DFT results

Within r²SCAN+rVV10, a gain peak (mostly the antisymmetric N-C stretch of CH3 bonded to N; the lower in wavenumber of 2 such) in the infrared difference spectrum (after less before, reacting groups only, field normal to the surface, 20 cm-1 line width) of the step HfCp(NMe2)3 → Hf(C5H5)(NMe2)2* + NMe2* on bare Si(100), with buckled dimers (p(2×2)) (1.2 nm² cell) (remark: not checked against measurements; the product may have lower forms) is found to have an infrared intensity gained (per cell, as that of one line of the same height) of 11 km/mol. Within DFT-r2SCAN, Ta migration by the interstitial mechanism in NbN in P-6m2 is found to have a Bader charge of Ta (in the lowest state) of 1.80 e, a magnetic moment of Ta (in the lowest state) of 0 μB, a relaxation volume (in the lowest state) of 33.4 Å³ and a shortest Ta-N distance (in the lowest state) of 2.11 Å. an SnS-type monolayer of PbSe (relaxed from a polar start) was studied in DFT-PBEsol (remark: not checked against measurements; it has no polar well), where its calculated band gap equals 1.1 eV. SiHCl3* → SiCl3* + H* on the Si-terminated CoSi2(111) surface with 1.8 PF3/nm² preadsorbed (slab area 1.12 × 10⁻¹⁴ cm² per cell) was studied in rev-vdW-DF2 (remark: DFT didn't follow the whole path), where its Si-H distance in the transition state (breaking bond) equals 1.57 Å, its magnitude of the transition state's imaginary frequency (rigid slab) equals 97 cm-1, its net Bader charge on the adsorbate in the transition state equals -0.03 e and its zero-point correction to the forward barrier equals -0.06 eV. The band of the O-H stretch of OH bonded to Si (one mode per cell) at the reacting site before the step O-SiMe3* + MoO2Cl2 → O-MoO2Cl* + SiMe3Cl (earlier: SiMe3(NMe2) binds at O-H and loses NMe2 as HNMe2) on α-cristobalite SiO2(101) with 4.9 single silanols per nm² (1.6 nm² cell) was studied in r²SCAN+rVV10 (remark: such values missed their lab check in r2SCAN+rVV10), where its harmonic wavenumber equals 3783 cm-1, its anharmonic wavenumber (Morse estimate) equals 3594 cm-1 and its harmonic wavenumber with D in place of H equals 2755 cm-1. Within ωB97M-V/C-PCM//B3LYP-D4, Si–N bond cleavage in Si(NH2)2(OH)-NHSiH3 (silicon nitride cluster model) via acid hydrolysis with aqueous H3O⁺ (with 4 extra explicit water molecules and 1 M etchant, via an associative route other than the lowest route identified) (remark: this method missed its lab check; ωB97M-V's Si-N barriers are far below those from measured etch rates) is found to have a Gibbs energy barrier at 25 °C (largest rise from the reactants or any minimum reached first) of 78.5 kJ/mol. Within DFT-r2SCAN, Zr substituting for Hf at the (-111) twin boundary in monoclinic HfO2 (substituting for Hf 2.0 Å from the boundary plane, charge 0, one solute atom per 1.32 nm²) (remark: not checked against measurements) is found to have a segregation energy from a substitutional site in bulk HfO2 (negative if bound) of -0.07 eV. Ga-site Ge paired with Ga-site Cd (Ge_{Ga}–Cd_{Ga}) in GaN (lowest-energy configuration for each charge state) was studied in DD-r²SCAN (remark: not checked against measurements), where its transition level above valence band (+1/0) equals 0.38 eV, its pressure coefficient of the transition level's height above the valence band (+1/0) equals -4 meV/GPa and its pressure coefficient of the transition level's depth below the conduction band (+1/0) equals 41 meV/GPa. Within DFT-PBEsol, an isolated Al adatom on Cu(110) under 3% biaxial tensile strain (remark: not checked against measurements; the adatom is metastable, as it's lower once it enters or rearranges the surface) is found to have a hopping diffusion barrier in the easiest direction of 0.169 eV, a hopping diffusion barrier in the second easiest direction of 1.132 eV and a barrier for exchange with a surface atom of 0.192 eV. Within DD-PBE0 on HSE06 geometries, Ge-site Si paired with Ge-site Ga (Si_{Ge}–Ga_{Ge}) in rutile GeO2 in #136 (charge +1, spin 1, about Cs symmetry, nucleus: Ga with 6 O at 1.87 to 2.10 Å, part of the defect, 2.1 Å from the atom with the most spin) is found to have a quadrupole coupling eQVzz/h of ⁶⁹Ga of 26.6 MHz and a net spin on the atom (in its Voronoi cell) of -0.011 electrons. SiI3OCH(CH2N(CH3)2)(CH3)* on NiSi(010), Ni/Si termination, axis setting b < a < c was studied in optB88-vdW//rev-vdW-DF2 (remark: the same calculation in rev-vdW-DF2 missed its lab check; the surface itself rearranges), where its adsorption energy (negative if bound) equals -1.83 eV and its formation energy (against CH4(g), NH3(g), H2O(g), SiH4(g), HI(g) and H2(g)) equals -0.38 eV. the Mo(110)/wz-Al0.67Sc0.33N(0001)/Mo(110) heterostructure under short-circuit conditions (8 cation planes thick, ordered alloy with zigzag chains of the rarer cation, bcc Mo strained to fit the film, single domain, with 1/3 O added for each outermost cation at its top interface, polarized away from the top interface) was studied in PBEsol with a finer k-mesh on r²SCAN+rVV10 geometries (remark: not checked against measurements; an interface reacted; includes any change in the interface's reconstruction), where its energy change from the stoichiometric interface (relative to O2 at 0 K, uncorrected) equals -3.25 eV per O added. Within r²SCAN+rVV10, a single Zr adatom on Au(111) (remark: the adatom is metastable, as it's lower once it enters or rearranges the surface) is found to have a distance to the nearest Au atom (at its lowest site) of 2.55 Å, a height above the clean surface's outermost atom (at its lowest site) of 1.67 Å, a Bader charge (at its lowest site) of 1.60 e and a magnitude of its Hirshfeld spin moment (at its lowest site) of 0.00 μB. Within r²SCAN+rVV10, the band of the skeletal bend at C bonded to three C and Pt (the higher in wavenumber of 2 such; 2 modes per cell) at the reacting site after the step Pt(MeCp)Me3 → C9H15Pt* + H* (Pt(MeCp)Me3 dissociates at a C-H bond of the ring's methyl) on Ir(111) + 1/4 ML O (fcc hollows, 2×2) (computational cell 1.0 nm² in area) (remark: such values missed their lab check in r2SCAN+rVV10; the product may have lower forms) is found to have a harmonic wavenumber of the band's lowest mode of 637 cm-1 and a harmonic wavenumber of the band's highest mode of 660 cm-1. F⁻-mediated splitting of GaCl2(H2O)-NHGa(OH)2(H2O) (GaN model cluster) at its Ga–N bond under aqueous conditions (with 3 extra explicit water molecules and 1 M etchant, route where the new group first attaches to the metal) was studied in r²SCAN-D4/SMD//B3LYP-D4 (remark: this method missed its lab check; includes the metal's uptake of water; the metal may hold too few waters; forms with a further bridge, which can be much lower, were left out), where its Gibbs energy of the reactant complex relative to the separated reactants (25 °C) equals -7.5 kJ/mol, its Gibbs energy of the first transition state relative to the separated reactants (Ga-F forms and 2 H transfers, 25 °C) equals 6.2 kJ/mol, its Gibbs energy of the intermediate relative to the separated reactants (with the bond whole and a new group other than water on the metal, 25 °C) equals -14.5 kJ/mol, its Gibbs energy of the second transition state relative to the separated reactants (Ga-N breaks, 25 °C) equals 37.2 kJ/mol and its Gibbs energy of the product complex relative to the separated reactants (25 °C) equals -40.0 kJ/mol. A C atom (in a molecule with no bond to the surface; bonded to 3 H and Si; one of 2 alike) of intact adsorbed SiMe2(NMe2)2 on hydroxylated alpha-phase Al2O3 (0001) with 15.3 × 10¹⁴ bridging OH groups per cm² (adsorbate coverage of 0.73 per nm²) was studied in r²SCAN ΔSCF on r²SCAN+rVV10 geometries (remark: not checked against measurements), where its core-level C 1s binding-energy shift (relative to C bonded to 3 H and Si in gaseous SiMe2(NMe2)2) equals -0.65 eV, its initial-state part of the C 1s shift (relative to C bonded to 3 H and Si in gaseous SiMe2(NMe2)2) equals 0.13 eV and its final-state (screening) part of the C 1s shift (relative to C bonded to 3 H and Si in gaseous SiMe2(NMe2)2) equals -0.78 eV.